Calculated properties

Crystal; System; Method; Remark; Result
aqueous Sc-O scission with HF as the etching species (ScF2(H2O)-OSc(OH)2(H2O) cluster for Sc2O3); 3 further explicit waters, etchant at 1 mol/L, a path on which the metal first binds the new group; ωB97M-V/C-PCM//B3LYP-D4; "this method missed its lab check; rough, as its top isn't a saddle; the metal has fewer neighbors than in many solids, so may react far more easily than its film; the metal may hold too few waters; ωB97M-V's barriers on metals are below measured ones; forms with a further bridge, which can be much lower, were left out"; "activation free energy at 25 °C (largest rise from the reactants or any earlier minimum) 64.0 kJ/mol; decadic logarithm of the Eyring–Polanyi rate per bond in s⁻¹ at 25 °C with etchant at 1 mol dm⁻³ 1.6"
the aqueous cleavage of the Si-F bond of Si(OSiH3)2(OH)-F (a cluster model of fluorinated SiO2) by water (helped by HF); 3 further explicit waters, etchant at 1 mol/L, associative path; LC-ωPBE-D3(BJ)/SMD//B3LYP-D4; this method missed its lab check; "activation free energy at 25 °C (largest rise from the reactants or any earlier minimum) 78.1 kJ/mol; decadic logarithm of the Eyring–Polanyi rate per bond in s⁻¹ at 25 °C with etchant at 1 mol dm⁻³ -0.9"
aqueous-phase scission of the germanium–silicon bond in Ge(SiH3)2F-SiH3 (a molecular model for SiGe) by the F⁻ ion; 3 further explicit waters, etchant at 1 mol/L, an alternative to the lowest path found, associative path; r2SCAN-D4/SMD//B3LYP-D4; "this method missed its lab check; rough, as a constrained structure stands in for a saddle; ωB97M-V's barriers for Ge and SiGe are far above those from measured etch rates"; activation free energy at 25 °C (largest rise from the reactants or any earlier minimum) 145.4 kJ/mol
aqueous cleavage of the Si-N bond of SiF3-NHSiH3 (a cluster model of silicon nitride) by NH2OH (by its O); 3 further explicit waters, etchant at 1 mol/L, an alternative to the lowest path found, associative path; DLPNO-CCSD(T)/CBS//B3LYP-D4 plus ωB97M-V/SMD solvation; "this method missed its lab check; rough, as a constrained structure stands in for a saddle; ωB97M-V's Si-N barriers are far below those from measured etch rates"; activation free energy at 25 °C (largest rise from the reactants or any earlier minimum) 49.6 kJ/mol
acid hydrolysis of the Si–N bond in the silicon nitride cluster model Si(NH2)F2-NHSiH3 by H3O⁺ in aqueous solution; 3 further explicit waters, etchant at 1 mol/L, associative path; PBE0-D3(BJ)/SMD//B3LYP-D4; "this method missed its lab check; probably overstates the barrier, as another protonated group would leave first; ωB97M-V's Si-N barriers are far below those from measured etch rates"; "activation free energy at 25 °C (largest rise from the reactants or any earlier minimum) 41.7 kJ/mol; decadic logarithm of the Eyring–Polanyi rate per bond in s⁻¹ at 25 °C with etchant at 1 mol dm⁻³ 5.5"
the aqueous cleavage of the Si-Si bond of Si(SiH3)2(OH)-SiH3 (a cluster model of silicon) by water; no further explicit waters, etchant at 1 mol/L, direct path with no adduct; PBE0-D3(BJ)/SMD//B3LYP-D4; this method missed its lab check; "activation free energy at 25 °C (largest rise from the reactants or any earlier minimum) 149.6 kJ/mol; per-bond log10 TST rate (rate in s⁻¹) in water alone at T = 25 °C -13.4"
F⁻-facilitated Si–Si hydrolysis step in aqueous silicon etching (cluster model SiH2(SiH3)-SiH3); 3 further explicit waters, etchant at 1 mol/L, direct path with no adduct; r2SCAN-D4/SMD//B3LYP-D4; "this method missed its lab check; rough, as its top isn't a saddle"; "activation free energy at 25 °C (largest rise from the reactants or any earlier minimum) 116.0 kJ/mol; decadic logarithm of the Eyring–Polanyi rate per bond in s⁻¹ at 25 °C with etchant at 1 mol dm⁻³ -7.5"
silicon–chlorine bond scission in SiH3-Cl on reaction with HF2⁻ under aqueous conditions; 3 further explicit waters, etchant at 1 mol/L, associative path; ωB97M-V/SMD//B3LYP-D4; "this method missed its lab check; rough, as its top isn't a saddle"; "activation free energy at 25 °C (largest rise from the reactants or any earlier minimum) 24.6 kJ/mol; decadic logarithm of the Eyring–Polanyi rate per bond in s⁻¹ at 25 °C with etchant at 1 mol dm⁻³ 8.5; log_10 of the second-order transition-state theory rate constant per bond in M⁻¹ s⁻¹ (25 °C, dilute limit) 8.5"
oxidation of the Ge–Si bond in the SiGe cluster model Ge(SiH3)(OH)2-SiH3 by HOCl in aqueous solution; 3 further explicit waters, etchant at 1 mol/L, an alternative to the lowest path found, multistep oxidation; ωB97M-V/SMD//B3LYP-D4; "this method missed its lab check; ωB97M-V's barriers for Ge and SiGe are far above those from measured etch rates"; activation free energy at 25 °C (largest rise from the reactants or any earlier minimum) 70.6 kJ/mol
HF-promoted aqueous hydrolysis of SiCl2(OH)-Cl at the Si-Cl bond; 3 further explicit waters, etchant at 1 mol/L, associative path; PBE0-D3(BJ)/SMD//B3LYP-D4; this method missed its lab check; "Gibbs free energy of activation ΔG‡ at 25 °C for the greatest climb from the reactants or any previously reached minimum (whether or not on the path) 55.6 kJ/mol; decadic logarithm of the Eyring–Polanyi rate per bond in s⁻¹ at 25 °C with etchant at 1 mol dm⁻³ 3.0"
Si-N bond breaking by H2O in the water-solvated Si(NH2)3-N(CH3)SiH3 cluster model of SiCN; 3 further explicit waters, in pure water, associative path; ωB97M-V/SMD//B3LYP-D4; "this method missed its lab check; probably overstates the barrier, as another protonated group would leave first; ωB97M-V's Si-N barriers are far below those from measured etch rates"; "Gibbs free energy of activation ΔG‡ at 25 °C for the greatest climb from the reactants or any previously reached minimum (whether or not on the path) 90.4 kJ/mol; per-bond log10 TST rate (rate in s⁻¹) in water alone at T = 25 °C -3.0"
aqueous reaction Si(CH3)2F-OSiH3 + H2O (Si–O cleavage, low-k organosilicate cluster model); 3 further explicit waters, in pure water, associative path; ωB97M-V/C-PCM//B3LYP-D4; "this method missed its lab check; a lower path may exist"; "activation free energy at 25 °C (largest rise from the reactants or any earlier minimum) 116.6 kJ/mol; per-bond log10 TST rate (rate in s⁻¹) in water alone at T = 25 °C -7.6"
aqueous-phase reaction of H2F3⁻ with GeH2(GeH3)-GeH3 (Ge cluster model) that breaks the Ge-Ge bond; 3 further explicit waters, etchant at 1 mol/L, direct path with no adduct; ωB97M-V/C-PCM//B3LYP-D4; "this method missed its lab check; ωB97M-V's barriers for Ge and SiGe are far above those from measured etch rates"; "activation free energy at 25 °C (largest rise from the reactants or any earlier minimum) 167.5 kJ/mol; decadic logarithm of the Eyring–Polanyi rate per bond in s⁻¹ at 25 °C with etchant at 1 mol dm⁻³ -16.6"
SiF3-CH3 + H2O reaction (aqueous, NH3-assisted, Si-C cleavage, low-k OSG cluster model); 3 further explicit waters, etchant at 1 mol/L, associative path; LC-ωPBE-D3(BJ)/SMD//B3LYP-D4; this method missed its lab check; "activation free energy at 25 °C (largest rise from the reactants or any earlier minimum) 141.0 kJ/mol; decadic logarithm of the Eyring–Polanyi rate per bond in s⁻¹ at 25 °C with etchant at 1 mol dm⁻³ -11.9"
Si–O bond breaking in Si(OH)3-OZr(OH)3 (a cluster representing zirconium silicate) via H3O⁺-assisted hydrolysis in water; 3 further explicit waters, etchant at 1 mol/L, associative path; LC-ωPBE-D3(BJ)/SMD//B3LYP-D4; "this method missed its lab check; the metal has fewer neighbors than in many solids, so may react far more easily than its film; the metal may hold too few waters; forms with a further bridge, which can be much lower, were left out"; "activation free energy at 25 °C (largest rise from the reactants or any earlier minimum) 74.8 kJ/mol; decadic logarithm of the Eyring–Polanyi rate per bond in s⁻¹ at 25 °C with etchant at 1 mol dm⁻³ -0.3"
the aqueous cleavage of the Si-Si bond of Si(SiH3)F2-SiH3 (a cluster model of silicon) by water (helped by F⁻); 3 further explicit waters, etchant at 1 mol/L, associative path; DLPNO-CCSD(T)/CBS//B3LYP-D4 plus ωB97M-V/SMD solvation; this method missed its lab check; "Gibbs free energy of activation ΔG‡ at 25 °C for the greatest climb from the reactants or any previously reached minimum (whether or not on the path) 77.5 kJ/mol; decadic logarithm of the Eyring–Polanyi rate per bond in s⁻¹ at 25 °C with etchant at 1 mol dm⁻³ -0.8"